Computed values

m-HfO₂(-111) (bare, then O exchanged for 2 Cl, 1.5/nm²), recoil ejection of HfCl from the surface, Hf at z_top − 2.49 Å (z_top = highest atom), HfCl kicked as one unit along the outward normal with its shared ligands, bonded to the surface via 6 Hf-O, 1 Hf-Cl and 1 Cl-Hf, A = 1.31 nm², T = 0 K
functional: r²SCAN molecular dynamics
remark: not checked against measurements; the fragment may still share charge with the slab where its flight was stopped; it passes close to another atom; the threshold for a recoil of one of its atoms alone could be quite different
minimum recoil energy for the Hf to leave as HfCl₂O₂: 23.4 eV